Simulation summary

Q: What does rev-vdW-DF2 give for a bilayer of α-In2Se3-type Ga2S3 (fourfold side up) on α-In2Se3-type Ga2S3 (fourfold side down) midway between AbBcA BcAaB and AbBcA CaBbC stacking (stacking sequence read from the bottom up, capital letters denote anions) (remark: not checked against measurements; sensitive to the choice of valence shells)?
A: The energy relative to AbBcA BcAaB stacking is 20.23 meV per unit cell and the interlayer gap Δz between the interfacial atomic planes is 3.187 Å.

Task: estimate the HSE06-D3(BJ) on r2SCAN+rVV10 geometries result for a bilayer of α-In2Se3-type In2S3 (fourfold side up) on α-In2Se3-type In2S3 (fourfold side down) midway between AbBcA BcAaB and AbBcA CaBbC stacking (stacking sequence read from the bottom up, capital letters denote anions) (remark: not checked against measurements; sensitive to the layer spacing, which this method didn't relax).
Answer: energy relative to AbBcA BcAaB stacking 31.97 meV per unit cell

Task: estimate the r2SCAN+rVV10 result for a bilayer of α-In2Se3 (fourfold side up) on α-In2Se3 (fourfold side down) with its upper layer shifted 7/12 of the cell's long diagonal from AbBcA AbCcA stacking (sites lettered from the bottom, anions in capitals, AbBcA BcAaB is at 1/3) (remark: not checked against measurements).
Answer: energy relative to AbBcA BcAaB stacking 16.33 meV per unit cell and interlayer gap Δz between the interfacial atomic planes 3.176 Å